Computed values

| Compound | Space group | Method | Result |
|---|---|---|---|
| Sr7RuBi2 | Cmc21, No. 36 | r2SCAN+rVV10 | volume 39 Å³/atom |
| NiAl2 | Fm-3m | r2SCAN | magnetic moment per atom 0.0 μB per atom |